Computed values

DFT (r2SCAN) run on Sr2PtIrN2 (strontium platinum iridium nitride) in Pmmm finished: field gradient Vzz (Ir) = -56.4 ×10²¹ V/m², field gradient's asymmetry (Ir) = 0.10